With DD-PBE0 on HSE06 geometries, we obtain for C at a substitutional site adjacent to interstitial C in diamond cubic elemental silicon in #227 (charge 0, spin 1, about D2d symmetry, nucleus: Si with 1 C at 1.90 Å and 3 Si at 2.35 to 2.43 Å, 1.9 Å from the atom with the most spin, mean of 4 alike) (remark: the isotropic part lacks core polarization) a ²⁹Si isotropic hyperfine coupling constant of -43.0 MHz and an anisotropic HF interaction constant b for ²⁹Si (defined by A∥ = a + 2b) of -2.98 MHz.
Calculations on Si on N's site next to a vacancy of N in beta-Si3N4 in P63/m (charge -3, spin 1/2, on the N site with 3 Si at a mean 1.74 Å and the N site with 3 Si at a mean 1.74 Å, about C1 symmetry, nucleus: Si with 4 N at 1.69 to 1.75 Å, 5.23 Å from the atom with the most spin) with DD-PBE0 on HSE06 geometries (remark: the isotropic part lacks core polarization) yield a ²⁹Si isotropic hyperfine coupling constant of -50.2 MHz and an anisotropic HF interaction constant b for ²⁹Si (defined by A∥ = a + 2b) of -2.21 MHz.